Relaxed structures from a DFT study of a free-standing (100) film of 6 cation layers cut from monoclinic (P21/c) HfO2; with 1 HF taken up on each face per 27 Å² cell

They can include metastable forms, forms that only their symmetry keeps from distorting, and reference structures, such as a clean host or a free molecule. Many lattices were held, and may come from another functional. Learned potentials proposed many of the starting structures, and made any amorphous part.

A film (2 F, 2 H, 12 Hf and 24 O atoms), relaxed in r2SCAN+rVV10:
40
Lattice="5.1829 0 0 0 5.2489 0 0 0 29.6" pbc="T T F"
H 2.377 2.296 6.983
F 4.154 2.719 7.037
O 1.728 1.83 7.536
O 1.189 4.437 7.588
Hf 0.239 2.992 8.492
Hf 2.296 0.263 8.788
O 3.853 4.213 9.437
O 3.846 1.567 9.525
O 1.252 1.623 10.005
O 1.226 4.248 10.125
Hf 4.924 0.332 10.905
Hf 2.792 2.926 10.883
O 4.316 2.076 11.947
O 3.39 4.688 11.904
O 0.804 0.259 12.66
O 1.747 2.865 12.651
Hf 0.2 2.026 13.687
Hf 2.349 4.645 13.675
O 3.822 0.687 14.536
O 3.911 3.32 14.531
O 1.319 0.799 15.07
O 1.231 3.431 15.066
Hf 2.792 2.092 15.914
Hf 4.941 4.723 15.926
O 3.397 3.858 16.942
O 4.339 1.253 16.95
O 1.725 2.043 17.653
O 0.799 4.679 17.698
Hf 0.202 1.192 18.718
Hf 2.333 3.786 18.696
O 3.818 5.118 19.476
O 3.844 2.494 19.596
O 1.255 2.551 20.075
O 1.262 5.154 20.166
Hf 4.888 3.855 20.813
Hf 2.833 1.127 21.109
O 3.781 4.93 22.014
O 4.323 2.287 22.064
F 1.569 1.41 22.565
H 4.973 1.824 22.617
